DFT results

Q: What does PBEsol on HSE06 geometries give for the model's 8 Si atoms bonded to two N, one C and one O in the 4H-SiC in a stack of nitrided SiO2 layer on (11-20)-oriented 4H-SiC (remark: atoms' shifts narrowly missed their lab check; one small model of the interface; the frozen core made Si's shifts 12% too large in test molecules)?
A: The mean initial-state Si 2p binding-energy shift (relative to the mean line inside the 4H-SiC) is 0.73 eV, the lowest initial-state Si 2p binding-energy shift (relative to the mean line inside the 4H-SiC) is 0.57 eV and the highest initial-state Si 2p binding-energy shift (relative to the mean line inside the 4H-SiC) is 1.00 eV.

Q: What does PBEsol on HSE06 geometries give for the model's 13 Si atoms bonded to four O in the amorphous SiO2 on the channel's lower face in a stack of HfO2/SiO2 on Si(001) (model 2) (remark: atoms' shifts narrowly missed their lab check; one small model of the interface; the frozen core made Si's shifts 12% too large in test molecules; includes this model's interface dipole)?
A: The mean initial-state Si 2p binding-energy shift (relative to the mean line inside the Si) is 1.16 eV, the lowest initial-state Si 2p binding-energy shift (relative to the mean line inside the Si) is 0.69 eV and the highest initial-state Si 2p binding-energy shift (relative to the mean line inside the Si) is 1.62 eV.

Task: estimate the PBEsol on HSE06 geometries result for the model's 29 Si atoms bonded to four O in the amorphous SiO2 in a stack of SiO2 on relaxed Si0.75Ge0.25(001) (remark: atoms' shifts narrowly missed their lab check; one small model of the interface; the alloy is an ordered stand-in; the frozen core made Si's shifts 12% too large in test molecules; includes this model's interface dipole).
Answer: mean initial-state Si 2p binding-energy shift (relative to the mean line inside the Si0.75Ge0.25) 1.42 eV, lowest initial-state Si 2p binding-energy shift (relative to the mean line inside the Si0.75Ge0.25) 1.14 eV and highest initial-state Si 2p binding-energy shift (relative to the mean line inside the Si0.75Ge0.25) 1.86 eV

Q: What does PBEsol on HSE06 geometries give for the model's 2 Si atoms bonded to three Si and one O in the Si in a stack of Al2O3/SiO2/Si(001) (remark: atoms' shifts narrowly missed their lab check; one small model of the interface; the frozen core made Si's shifts 12% too large in test molecules)?
A: The mean initial-state Si 2p binding-energy shift (relative to the mean line inside the Si) is 0.53 eV, the lowest initial-state Si 2p binding-energy shift (relative to the mean line inside the Si) is 0.44 eV and the highest initial-state Si 2p binding-energy shift (relative to the mean line inside the Si) is 0.62 eV.

Q: What does PBEsol on HSE06 geometries give for the model's 2 Si atoms bonded to three N and one H in the amorphous Si3N4 in a stack of Si3N4 on polar-face GaN (remark: atoms' shifts narrowly missed their lab check; one small model of the interface; the frozen core made Si's shifts 12% too large in test molecules)?
A: The mean initial-state Si 2p binding-energy shift (relative to the mean line inside the amorphous Si3N4) is -0.45 eV, the lowest initial-state Si 2p binding-energy shift (relative to the mean line inside the amorphous Si3N4) is -0.72 eV and the highest initial-state Si 2p binding-energy shift (relative to the mean line inside the amorphous Si3N4) is -0.18 eV.

Q: What does PBEsol on HSE06 geometries give for the model's 13 Si atoms bonded to four O in the amorphous SiO2 on the channel's upper face in a stack of HfO2/SiO2 on Si0.5Ge0.5(001) strained to Si (remark: atoms' shifts narrowly missed their lab check; one small model of the interface; the alloy is an ordered stand-in; the frozen core made Si's shifts 12% too large in test molecules; includes this model's interface dipole)?
A: The mean initial-state Si 2p binding-energy shift (relative to the mean line inside the Si0.5Ge0.5) is 1.27 eV, the lowest initial-state Si 2p binding-energy shift (relative to the mean line inside the Si0.5Ge0.5) is 0.83 eV and the highest initial-state Si 2p binding-energy shift (relative to the mean line inside the Si0.5Ge0.5) is 1.70 eV.

Task: estimate the PBEsol on HSE06 geometries result for the model's 29 Si atoms bonded to four O in the amorphous SiO2 in a stack of SiO2/relaxed Si0.25Ge0.75(001) (remark: atoms' shifts narrowly missed their lab check; one small model of the interface; the alloy is an ordered stand-in; the frozen core made Si's shifts 12% too large in test molecules; includes this model's interface dipole).
Answer: mean initial-state Si 2p binding-energy shift (relative to the mean line inside the Si0.25Ge0.75) 1.28 eV, lowest initial-state Si 2p binding-energy shift (relative to the mean line inside the Si0.25Ge0.75) 1.02 eV and highest initial-state Si 2p binding-energy shift (relative to the mean line inside the Si0.25Ge0.75) 1.78 eV

Task: estimate the PBEsol on HSE06 geometries result for the model's 43 Si atoms bonded to four N in the amorphous Si3N4 in a stack of SiO2-covered Si3N4 (remark: atoms' shifts narrowly missed their lab check; one small model of the interface; the frozen core made Si's shifts 12% too large in test molecules).
Answer: mean initial-state Si 2p binding-energy shift (relative to the mean line inside the amorphous Si3N4) 0.04 eV, lowest initial-state Si 2p binding-energy shift (relative to the mean line inside the amorphous Si3N4) -0.51 eV and highest initial-state Si 2p binding-energy shift (relative to the mean line inside the amorphous Si3N4) 0.99 eV